Task: estimate the r2SCAN result for TiPtSi (titanium platinum silicide) [P-62m, no. 189].
Answer: relative energy E_rel (reference: F-43m structure) 33.62 meV atom⁻¹

Task: estimate the rSCAN result for the Hf-Au-In compound HfAuIn [P4/nmm, no. 129] (remark: doubtful: it includes the strain energy of another functional's geometry).
Answer: relative energy E_rel (reference: F-43m structure) 130.4 meV atom⁻¹

Q: What does PBEsol give for CuInSn [P42/mmc] (remark: doubtful)?
A: The relative energy E_rel (reference: F-43m structure) is -1.91 meV atom⁻¹.

Q: What does SCAN give for the Zr-Ni-Cu-Al compound ZrNiCuAl [P-3m1, no. 164] (remark: doubtful: it includes the strain energy of another functional's geometry)?
A: The relative energy E_rel (reference: F-43m structure) is -24.88 meV atom⁻¹.

Task: estimate the HSE06 result for HfPtGe (hafnium platinum germanide) [Pnma, no. 62] (remark: doubtful: it includes the strain energy of another functional's geometry).
Answer: relative energy E_rel (reference: F-43m structure) 77.28 meV atom⁻¹

Task: estimate the RPA@r2SCAN result for the Hf-Au-Al compound HfAuAl [P-6m2, no. 187].
Answer: relative energy E_rel (reference: F-43m structure) -11.28 meV atom⁻¹

Task: estimate the HSE06 result for the Zr-Pd-Sn compound ZrPdSn [P6_3mc, no. 186] (remark: doubtful: it includes the strain energy of another functional's geometry).
Answer: relative energy E_rel (reference: F-43m structure) 64.57 meV atom⁻¹

Q: What does TPSS give for MgCuP (magnesium copper phosphide) [P6_3mc, no. 186] (remark: doubtful: it includes the strain energy of another functional's geometry)?
A: The relative energy E_rel (reference: F-43m structure) is -35.90 meV atom⁻¹.

Task: estimate the HSE06 result for the Ti-Au-Al compound TiAuAl [Immm, no. 71] (remark: doubtful: it includes the strain energy of another functional's geometry).
Answer: relative energy E_rel (reference: F-43m structure) -19.78 meV atom⁻¹